tetragonal PbSnF4 (P4/nmm): theory against experiment

Density
- calculated, PBE: 6.16 g/cm³
- calculated, HSE06: 6.44 g/cm³
- measured: 6.57 g/cm³ (tetragonal, X-ray density)